the aqueous cleavage of the Y-O bond of Y(OH)2(H2O)-OSi(OH)3 (a cluster model of a silicate of Y) by HF with H3O⁺, 3 further explicit waters, etchant at 1 mol/L, its parts already together, a path on which the metal first binds the new group by PBE0-D3(BJ)/SMD//B3LYP-D4 (remark: this method missed its lab check; in ωB97M-V/SMD it lies below a neighboring minimum, so is no barrier from that side; includes the metal's uptake of water; the metal may hold too few waters; forms with a further bridge, which can be much lower, were left out) -> TS2 free energy vs. free reactants (2 H transfers, 25 °C) -131.7 kJ/mol, TS3 free energy vs. free reactants (Y-O bond rupture, 25 °C) -116.5 kJ/mol
H2SO4-mediated Si–O bond scission in the SiO2 model cluster Si(OH)F2-OSiH3 in water, associative route in 1 M pre-associated etchant with 3 extra explicit solvent waters by r2SCAN-D4/SMD//B3LYP-D4 (remark: this method missed its lab check; in ωB97M-V/SMD it lies below a neighboring minimum, so is no barrier from that side) -> relative free energy of the second transition structure (H transfer) at 25 °C, with the sum of the isolated reactants set to zero 55.7 kJ/mol